Simulation summary

DFT (r2SCAN) run on LaYNi4As4 (#123) finished: redness a* less yellowness b* = 1.0
DFT (PBEsol) run on V2CrFe (#225) finished: bulk modulus = 255 GPa
G0W0@r2SCAN run on Ge2Sb2Te3 (R-3m), start: r²SCAN finished: lifetime of electrons at 2 eV by G0W0 = 18.1 fs, inelastic mean free path of electrons at 2 eV by G0W0 = 11.9 nm, lifetime of holes at 2 eV by G0W0 = 4.8 fs, inelastic mean free path of holes at 2 eV by G0W0 = 3.8 nm, inelastic mean free path of electrons at 5 eV by G0W0 = 1.8 nm
hybrid DFT (HSE06) run on Cd2OS (#122) finished: theoretical least direct gap = 1.32 eV, theoretical band gap with spin-orbit coupling = 1.32 eV, density = 5.58 g/cm³, energy above competing phases = 46 meV/atom
hybrid DFT (HSE06) run on HgMoTe2 (#187) finished: theoretical least direct gap = 1.52 eV
perturbation theory (r2SCAN) run on PdSeS (#19), temperature: 900, bands: hse06, carriers: electrons, doping: 19 finished: electronic permittivity, as AMSET was given it = 13.3
HSE06 with spin-orbit coupling where it matters, averaged at 300 K, over all directions run on Sr3SnO4 (#217), carriers: holes finished: mean hole mass in HSE06 = 0.73 mₑ
r2SCAN+rVV10 run on YTe (#194) finished: energy of formation = -1.56 eV per atom
Boltzmann equation in r2SCAN+rVV10 run on BaBeI4 (#62), temperature: 300 finished: mean width of the phonons, as a share of their frequency, at 300 K by the Boltzmann equation in r2SCAN = 8.16 %
AMSET without the carriers' screening of phonons (r2SCAN's bands fitted to HSE06's, with spin-orbit coupling) run on Sn2TeSe (#26), temperature: 600, bands: hse06, carriers: electrons, doping: 19 finished: Seebeck coefficient with 10¹⁹ electrons per cm³ at 600 K by AMSET = -354 μV/K, peak power factor with electrons at 600 K by AMSET = 33.5 μW/(cm K²), peak power factor with electrons at 600 K by AMSET along the best axis = 66.4 μW/(cm K²), ratio of the best axis's peak power factor with electrons at 600 K by AMSET to the worst axis's at that doping = 5.0, peak figure of merit with electrons at 600 K for an assumed lattice = 0.98
DFT (r2SCAN) run on (10-10)-oriented W2Re6B surface (#164) finished: surface energy = 2.73 J/m²
perturbation theory (r2SCAN) run on marcasite-type OsAs2, temperature: 300, bands: hse06, carriers: electrons, doping: 19 finished: electronic permittivity, as AMSET was given it = 17.9